Q: What does PBE+D3(BJ) give for ZrSnS4 (space group P-3m1) (remark: without LO-TO splitting)?
A: The highest Γ-point phonon frequency is 352 cm-1.